formula, space group, functional, valence spin splitting [meV], valence spin splitting coefficient α [eV Å], conduction spin splitting [meV], conduction spin splitting coefficient α [eV Å]
CsRbBeI4 (cesium rubidium beryllium iodide), P2_1/m, r2SCAN+SOC, 0.00, 0.00, 0.00, 0.00
SrSn(PO4)2, P-3, r2SCAN+SOC, 0.00, 0.00, 0.00, 0.00